Computed values

ReIr2Al4 [#141] / revTPSS / atomic volume: 13.7 Å3/atom
NiPdTe3 [#186], treated as non-magnetic / r2SCAN+rVV10 / atomic volume: 22.0 Å3/atom